Computed values

AgIrF7 (space group C2) by DFT (r2SCAN) → mass density 4.83 g cm⁻³, formation energy with respect to competing phases 21 meV atom⁻¹, E_coh 3.34 eV/atom